Computed values

With PBE, we obtain for a neutral Ge-on-Si antisite (site 2 of 6) in Si6CGe5 (space group P3m1) (36-atom host supercell) a near-Fermi-level density of states (DOS, window half-width ≈ 0.4 eV) of 0.084 states/eV per atom.
Calculations on the (010) surface of RuNiGe2 (space group Pmn21) (11.2 Å film) with MS2 yield an electron work function of 4.5 eV.